cubic ThN(100) with a fcc Au(111) overlayer; r²SCAN+rVV10; work of separation (WoS) 2.69 J m-2; shortest distance across the interface 3.08 angstrom; junction contact potential 2.85 eV
film of orthorhombic IrSi(101) on tetragonal BaCu2O2(112); r²SCAN+rVV10 with HSE06 band edges (remark: this method failed a lab check: a barrier's change between two metals on one substrate); electron Schottky barrier 0.961 eV; hole Schottky barrier 1.62 eV
zinc-blende ZnTe(100) with a cubic HfPdSn(100) overlayer, fit 2; r²SCAN+rVV10; work of separation (WoS) 1.87 J m-2; shortest distance across the interface 2.69 angstrom; interface dipole -0.0741 eV
Im-3m Nb(100) on P63mc GaN(10-10); r²SCAN+rVV10 (remark: this method failed a lab check: work of separation); work of separation (WoS) 2.99 J m-2